When Hf4FeSi (P4/mcc) is calculated with r²SCAN, the cell volume per atom is 18.5 Å³/atom.

When Zr2Cu3AgSi4 (C222) is calculated with r²SCAN, the cell volume per atom is 14.9 Å³/atom.

When K2InTiCl6 (R-3) is calculated with vdW-DF, the cell volume per atom is 30.5 Å³/atom.

When Zn4Se5O3 (P-43m) is calculated with r²SCAN, the cell volume per atom is 16.9 Å³/atom.

When WReS4 (Cm) is calculated with rev-vdW-DF2, the cell volume per atom is 17.8 Å³/atom.

When SrAl2Po4 (I422) is calculated with r²SCAN, the cell volume per atom is 36.5 Å³/atom.

We ran r²SCAN on La4As2TeS (Imma) and found that its cell volume per atom is 29.9 Å³/atom.

We ran HSEsol on La3LuCo2Sn5 (Cm) and found that its cell volume per atom is 24.2 Å³/atom.

When Ti3CoPd2 (P4/mmm) is calculated with PBEsol, the cell volume per atom is 14.2 Å³/atom.

We ran r2SCAN+D3(BJ) on Y6SiC2I6 (C2/m) and found that its cell volume per atom is 28.7 Å³/atom.

When MgNi4As2 (P42/mnm) is calculated with PBEsol, the cell volume per atom is 13.1 Å³/atom.

We ran PBEsol on B20 PtAl (P213) and found that its cell volume per atom is 14.4 Å³/atom.

We ran r²SCAN on Ba2CaPbTi4O12 (Fmm2) and found that its cell volume per atom is 12.5 Å³/atom.

We ran r2SCAN+D3(BJ) on Hf2Zr3SSe9 (Cm) and found that its cell volume per atom is 25.1 Å³/atom.

We ran rMS-RPBEl on Mg2Cd2S3Se (P4/mmm) and found that its cell volume per atom is 20.3 Å³/atom.

When Zr2CuSi4 (Cmcm) is calculated with r²SCAN, the cell volume per atom is 16.0 Å³/atom.

When W2NiB2 (Immm) is calculated with r²SCAN, the cell volume per atom is 10.2 Å³/atom.

When Cs3Te2Se2 (P-1) is calculated with PBEsol, the cell volume per atom is 44.7 Å³/atom.

When Zr4CuGa (P4/mcc) is calculated with PET-OMat-S (machine-learned potential), the cell volume per atom is 19.8 Å³/atom.

We ran r2SCAN+rVV10 on MoWO4F4 (C2/m) and found that its cell volume per atom is 12.4 Å³/atom.

When BaIn6AlGa (P4mm) is calculated with HSE06, the cell volume per atom is 26.7 Å³/atom.

We ran PBEsol on Hf3TiMo4N4 (I4mm) and found that its cell volume per atom is 12.6 Å³/atom.

When La2Pd6B (R-3m) is calculated with r²SCAN, the cell volume per atom is 17.5 Å³/atom.

We ran PBEsol on Mn5Fe2 (C2/c) and found that its cell volume per atom is 10.2 Å³/atom.

When Ti12HfIn3 (Imm2) is calculated with r²SCAN, the cell volume per atom is 18.2 Å³/atom.

We ran r²SCAN on MgYSc2Zn4 (R-3m) and found that its cell volume per atom is 19.3 Å³/atom.

When CoNi3Au2Cu2N2 (Fmmm) is calculated with PBEsol, the cell volume per atom is 11.0 Å³/atom.

We ran LDA on Mo3VTeSSe6 (Pm) and found that its cell volume per atom is 19.8 Å³/atom.

We ran LDA on SbAsP6 (R3) and found that its cell volume per atom is 20.1 Å³/atom.

When U2MoWB8 (Amm2) is calculated with r²SCAN (remark: doubtful), the cell volume per atom is 10.6 Å³/atom.

When FeCo5Pt4 (Amm2) is calculated with PBEsol, the cell volume per atom is 12.7 Å³/atom.

When Ba3MgAg2 (P4/mmm) is calculated with PBEsol, the cell volume per atom is 34.4 Å³/atom.